First-principles data

| Formula | Space group | Functional | ΔH_mix relative to Ti2O (P-3m1) and Zr2O (P-3m1) [meV atom⁻¹] |
|---|---|---|---|
| ZrTi5O3 | P31m | RPA@r²SCAN | 39.08 |